Simulation summary

1. rearranged F,NH-containing a-Si3N4 surface after adsorption of 3.4 HF molecules per nm², periodic surface cell, 1.16 nm² in area: r2SCAN+rVV10 (remark: a rebuilt layer, which a real surface needn't reach; from a provisional projection; one patch of a glass that a learned potential made) mean ICOHP of the intact back bonds to Si before the modification (surface N bonded to 1 H of the added atoms) -7.86 eV, mean ICOHP of the intact back bonds to Si after the modification (surface N bonded to 1 H of the added atoms) -8.34 eV